Computed values

With RPBE, we obtain for Ru on the Al site at the coincidence interface between NiAl(110) and Ta-terminated TaN(0001) in the WC structure (one impurity atom per 1.51 nm², near-coincidence match of 13:20 surface cells, in-plane rotation 16.1°, misfit accommodated by straining TaN 1.5% and -0.6%) (remark: the same calculation in r2SCAN missed its lab check; an idealized interface, with no sites tried inside the TaN; the conductor would break within itself first) a change in ideal work of separation per segregant atom, Rice-Wang thermodynamic model, segregant on the TaN fracture surface (negative if embrittling) of 1.28 eV.
With r2SCAN meta-GGA, we obtain for an In atom (with a share of the trapped electrons; neighbours O at 2.22, 2.26 and 2.29 Å; H at 2.09 Å; nearest metal Zn at 2.74 Å; 2.09 Å from the defect) at an O vacancy holding one H (charge -1; as H on metal; the missing O was bonded to 1 In, 1 Ga and 1 Zn; nearest metals Ga at 1.7 Å, In at 2.2 Å, Zn at 2.4 Å, Zn at 3.1 Å and Zn at 3.2 Å) in amorphous indium gallium zinc oxide with an atomic ratio of In:Ga:Zn = 1:1:2 (remark: a learned potential made the glass; it may ionize in a larger cell; metals trap two of the electrons, and in HSE06 such forms are almost never as stable as charge +1) a change in s-orbital occupation in the atomic sphere relative to the same atom in the defect-free structure of 0.21.
Calculations on gaseous IrS2 (name: iridium disulfide) with binary-encounter-Bethe (BEB) theory on G0W0 levels//ωB97X-D3(BJ) (remark: not checked against measurements; spin-contaminated) yield an electron collisional ionisation rate coefficient in a Maxwellian plasma with kT_e = 2 eV of 6.8e-16 m³/s, an electron collisional ionisation rate coefficient in a Maxwellian plasma with kT_e = 3 eV of 4.8e-15 m³/s, an electron collisional ionisation rate coefficient in a Maxwellian plasma with kT_e = 5 eV of 2.7e-14 m³/s and an electron collisional ionisation rate coefficient in a Maxwellian plasma with kT_e = 10 eV of 1.2e-13 m³/s.
With r2SCAN molecular dynamics, we obtain for one impact of a neutral 25 eV Ar atom on hydroxylated monoclinic HfO2(-111) with 2.3 terminal OH and 2.3 bridging OH per nm² (incident along the normal, aimed at a point 0.1 Å from the highest Hf atom, on a line that passes 1.78 Å from O 0.7 Å below the top and 0.10 Å from Hf 1.7 Å below the top, slab at 0 K, depths below the host's highest atom, negative above it) (remark: the total energy wasn't well conserved; one trajectory, not a mean) a kinetic energy of the target slab 39.7 fs into the simulation of 11.96 eV, a kinetic energy of the target slab 48.7 fs into the simulation of 11.16 eV, a kinetic energy of the target slab 57.7 fs into the simulation of 10.04 eV, a kinetic energy of the target slab 98.2 fs into the simulation of 5.64 eV and a kinetic energy of the target slab 503.8 fs into the simulation of 4.68 eV.